First-principles data

Q: What does optB86b-vdW give for SbI2Cl7 in P-1?
A: The chain–chain binding energy E_bind is 107 meV/Å and the ΔE (isolated chain − lowest-energy solid) is 152 meV/Å.

Task: estimate the DFT-r2SCAN result for Sc6Si in R-3.
Answer: magnetization M 0.00 μB per atom

Q: What does DFT-r2SCAN give for Zn2Ti3O8 in P21/c?
A: The compression modulus is 104 GPa.

Task: estimate the DFT-r2SCAN result for Mg3FeInN4 in Pna21.
Answer: average volume per atom 12.9 Å³/atom

Task: estimate the r²SCAN+rVV10 result for Ag2ZnPtS4 in P21/c.
Answer: average volume per atom 18.4 Å³/atom

Task: estimate the DFT-r2SCAN result for Mg2Ga2O5 in Pbam.
Answer: E_form -2.44 eV atom⁻¹

Q: What does r²SCANh give for Cs6MgTl6Sn6 in R-3?
A: The theoretical min. direct gap is 1.50 eV, the theoretical SOC-corrected band gap is 1.32 eV, the mass per unit volume is 5.79 g cm⁻³ and the decomposition energy ΔEd (compound minus competing phases) is 16 meV/atom.

Task: estimate the DFT-r2SCAN result for ordered AgGa0.5Al0.5S2 in I-4.
Answer: compression modulus 69 GPa

Task: estimate the DFT-r2SCAN result for the CoPd5Si3 (131) surface in Amm2.
Answer: surface energy per unit area 1.42 J m-2

Task: estimate the DFT-r2SCAN result for Zr6SnSi2 in Pnnm (remark: the magnetic order is undecided).
Answer: maximum local moment m_max 0.07 μB, μ_0M_s 0.03 T, magnitude of the spin polarisation P at the Fermi energy 9 % and magnetic energy difference ΔE = E_other − EFM (lowest-energy other order) 1 meV per magnetic atom

Q: What does r²SCAN+rVV10 give for ScTeI7 in P-1?
A: The magnetization M is 0.00 μB per atom.

Task: estimate the DFT-r2SCAN result for Ta3Fe2Si in C2/m (remark: the magnetic order is undecided).
Answer: maximum local moment m_max 2.45 μB, μ_0M_s 0.00 T, magnitude of the spin polarisation P at the Fermi energy 0.00 % and magnetic energy difference ΔE = E_other − EFM (lowest-energy other order) -17 meV per magnetic atom

Task: estimate the r²SCAN+rVV10 result for ZrV2S5 in P-1.
Answer: mass per unit volume 3.76 g cm⁻³, decomposition energy ΔEd (compound minus competing phases) 65 meV/atom and cohesive energy Ec 5.30 eV atom⁻¹

Q: What does DFT-r2SCAN give for the ThMn2Al3 (10-10) surface in P6/mmm?
A: The surface energy per unit area is 1.50 J m-2.

Task: estimate the diffusion Monte Carlo on cohesion (with LDA's fixed nodes, against r²SCAN) result for Cs4(CN)Br3 in R3m.
Answer: diffusion Monte Carlo correction to the cohesive energy 0.07 eV atom⁻¹

Q: What does DFT-r2SCAN give for KTiO2 in R-3m?
A: The average volume per atom is 12.6 Å³/atom.

Task: estimate the r²SCAN+rVV10 result for AgGeSb2 in Pm.
Answer: mass per unit volume 6.86 g cm⁻³, decomposition energy ΔEd (compound minus competing phases) 57 meV/atom, cohesive energy Ec 3.15 eV atom⁻¹ and total density of states (TDOS) at EF 0.16 per eV per atom

Q: What does DFT-r2SCAN give for Ag2ReCl6 in P-31m?
A: The mass per unit volume is 4.93 g cm⁻³, the decomposition energy ΔEd (compound minus competing phases) is 31 meV/atom and the cohesive energy Ec is 3.10 eV atom⁻¹.

Q: What does r²SCANh give for SrGa2O3S in R-3?
A: The E_form is -2.22 eV atom⁻¹.

Q: What does DFT-r2SCAN give for InGe5N7 in F-43m?
A: The mass per unit volume is 6.28 g cm⁻³, the decomposition energy ΔEd (compound minus competing phases) is 264 meV/atom, the cohesive energy Ec is 4.14 eV atom⁻¹ and the total density of states (TDOS) at EF is 0.14 per eV per atom.

Q: What does r²SCAN+rVV10 give for CsCe(BO3)(CO3) in Cc?
A: The average volume per atom is 14.4 Å³/atom.

Task: estimate the r²SCAN+U+rVV10 result for CoSbO2(PO4) in P-1.
Answer: mass per unit volume 5.04 g cm⁻³ and decomposition energy ΔEd (compound minus competing phases) 116 meV/atom

Task: estimate the G0W0 from r²SCAN result for BCNF4 in Pnma.
Answer: theoretical lowest direct G₀W₀ quasiparticle gap including SOC 12.62 eV and theoretical G₀W₀+SOC gap difference Eg(direct) − Eg(fundamental) 0.03 eV

Task: estimate the r²SCAN+rVV10 result for Pb3CdZn2O6(OH)6 in Pnc2.
Answer: average volume per atom 10.0 Å³/atom